Simulation summary

WSi$_{2}$/Si(001) contact, with N segregation / r2SCAN with HSE06 band edges (remark: this method failed its lab check) / n-type Schottky barrier height: 0.67 eV / p-type Schottky barrier height: 0.45 eV
P4/mmm FePt(001) on F-43m InP(100) / r2SCAN+rVV10 with HSE06 band edges (remark: this method failed a lab check: a barrier's change between two metals on one substrate) / n-type Schottky barrier height: 0.75 eV / p-type Schottky barrier height: 0.63 eV
AuSb2 on 6H-SiC(0001) / r2SCAN with HSE06 band edges (remark: this method failed its lab check) / n-type Schottky barrier height: 1.01 eV / p-type Schottky barrier height: 1.90 eV
Fd-3m La2Hf2O7(110) on P2/c InTaO4(110) / r2SCAN+rVV10 with HSE06 band edges / barrier height for holes going from the film to the substrate: 0.44 eV / barrier height for electrons going from the substrate to the film: 0.99 eV